Computed values

Task: estimate the r2SCAN result for a gallium-on-antimony substitution (11-fold site) in Li2Sb (P-62c) (1 in every 12 substituted) (remark: doubtful: the moment doesn't fit the electron count, so bands are partly filled on this k-mesh).
Answer: net magnetic moment of the simulation cell (spin only) 1.611 μ_B and max. atomic spin moment ms 0.407 μ_B

Q: What does HSE06 give for a neutral Si vacancy in YSiO (R-3m) (24-atom cell) (remark: doubtful)?
A: The net magnetic moment of the simulation cell (spin only) is 0.500 μ_B and the max. atomic spin moment ms is 0.050 μ_B.

Q: What does PBEsol give for Mo2TiSi2Ge4 (C2)?
A: The ΔEf is -0.40 eV per atom.

Task: estimate the r2SCAN result for ZnSnPSb (I212121).
Answer: cell length a 5.957 Å, unit-cell edge length b 5.993 Å and lattice parameter c 12.02 Å

Q: What does r²SCAN+D4 give for a (110) slab of K2FrAs (Fm-3m) (thickness t = 5.9 Å)?
A: The VBM depth below vacuum is 1.84 eV.

Task: estimate the PBEsol result for a neutral vacancy on the nickel sublattice (site 5 of 5) in GaNi14V (P4/mmm) (supercell size: 32 atoms, reference: pure elements).
Answer: formation energy E_f 1.72 eV

Q: What does LDA give for Sc6Se5S (C2/m) (remark: doubtful: it includes the strain energy of another functional's geometry)?
A: The ΔEf is -1.85 eV per atom.

Q: What does HSE06 give for HfK2H2F4 (Amm2)?
A: The calculated bandgap energy is 4.89 eV.

Task: estimate the GAM result for Ca4Ir4Ga2SiGe (I4mm).
Answer: volume per atom 21.2 A^3/atom

Q: What does HSE06 give for a neutral Pt vacancy (site 1 of 3) in Pt5PdGe2Si (Cm) (27-atom cell, from the pure elements) (remark: doubtful: it includes the strain energy of another functional's geometry)?
A: The formation energy E_f is 0.80 eV.

Task: estimate the PBEsol result for the (11-20) surface of CoPtNi5 (R3m) (3.8 Å film).
Answer: density of states within about 0.2 eV of the Fermi energy 1.635 states/eV per atom, near-EF spin polarization -71.73 % and max. atomic spin moment ms 1.974 μ_B

Task: estimate the PBEsol result for Ga2Se5 (I4/m) (remark: doubtful).
Answer: mh* (harmonic average over directions) 0.535 mₑ

Q: What does PBEsol give for a phosphorus-on-oxygen substitution (site 2 of 4) in KB2TaO6 (Pmn2_1) (1 in every 24 substituted)?
A: The net magnetic moment of the simulation cell (spin only) is 1 μ_B and the max. atomic spin moment ms is 0.476 μ_B.

Q: What does r2SCAN give for Pt2AuAg3 (P-3m1)?
A: The volume per atom is 16.4 A^3/atom.

Q: What does LDA give for Se substituting for I (site 2 of 2) in K2ScTlI6 (R3) (1 in 24)?
A: The net magnetic moment of the simulation cell (spin only) is 1 μ_B and the max. atomic spin moment ms is 0.622 μ_B.

Task: estimate the HSE06 result for a tin-on-antimony substitution (site 4 of 4) in AlGa5As2Sb4 (Pmm2) (1 in every 8 substituted) (remark: doubtful: the run may have ended in a false, metastable or unconverged electronic or spin state).
Answer: calculated widest band gap in the vicinity of the Fermi level 0.342 eV

Q: What does LDA give for a (100) slab of CuPd2Zr (Pmmn) (thickness t = 9.1 Å) (remark: doubtful: it includes the strain energy of another functional's geometry)?
A: The specific surface energy is 1.90 J/m2.

Q: What does PBEsol give for a (10-10) slab of VCaGe3 (P6_3/mmc) (thickness t = 21.3 Å)?
A: The specific surface energy is 1.03 J/m2.

Q: What does WC give for a (100) slab of ordered MgSe0.8Te0.2 (I-4m2) (thickness t = 8.6 Å)?
A: The VBM depth below vacuum is 5.50 eV.

Task: estimate the PBEsol result for a (100) slab of Pd7Sc3 (C2/m) (thickness t = 21.1 Å).
Answer: calculated bandgap energy 0.00 eV

Task: estimate the PBEsol result for a (010) slab of NiCo4Ru (Amm2) (thickness t = 7.5 Å).
Answer: calculated bandgap energy 0.00 eV

Task: estimate the GAM result for a (100) slab of Au5Pd7 (C2/m) (thickness t = 19.2 Å).
Answer: workfunction 4.99 eV

Q: What does SevenNet-0 (machine-learned potential) give for Pd6Ba2GeAs (R-3m) (remark: without LO-TO splitting)?
A: The maximum zone-center phonon frequency (no LO-TO splitting) is 261 cm⁻¹.

Task: estimate the LDA result for a germanium-on-phosphorus substitution (next to 4 Ga) in ordered In0.25Ga0.75P (Amm2) (1 in every 16 substituted).
Answer: calculated widest band gap in the vicinity of the Fermi level 0.961 eV and calculated HOMO-LUMO gap 0.000 eV

Q: What does HISS+SOC give for the (11-20) surface of HgAsP (R3m) (8.7 Å film)?
A: The calculated bandgap energy is 0.29 eV.

Q: What does HISS give for a (11-20) slab of HgCd2MgTe4 (R3m) (thickness t = 11.5 Å)?
A: The calculated bandgap energy is 2.15 eV.

Task: estimate the PBEsol result for a neutral H interstitial in Zr6AuBi2 (P31m) (27-atom cell, from the pure elements).
Answer: formation energy E_f -0.71 eV

Task: estimate the PBEsol result for a zirconium-on-tantalum substitution in W7Ta (Pm-3) (1 in every 8 substituted) (remark: doubtful).
Answer: density of states within about 0.4 eV of the Fermi energy 0.515 states/eV per atom

Q: What does PET-OMat-S (machine-learned potential) give for Fe substituting for Co in Ru2CoCu2Al5 (P4mm) (1 in 4)?
A: The substitution energy is 0.44 eV.

Q: What does r2SCAN give for a (110) slab of Al2Ni2PtRu (P4mm) (thickness t = 5.9 Å)?
A: The density of states within about 0.2 eV of the Fermi energy is 0.929 states/eV per atom.

Q: What does r2SCAN give for a (110) slab of AuRu2Y3 (P4/mmm) (thickness t = 4.8 Å)?
A: The workfunction is 2.88 eV.

Task: estimate the r²SCAN+rVV10 result for Ga substituting for Pb in TiPdPb (F-43m) (1 in 8) (remark: doubtful).
Answer: net magnetic moment of the simulation cell (spin only) 0.000 μ_B and max. atomic spin moment ms 0.000 μ_B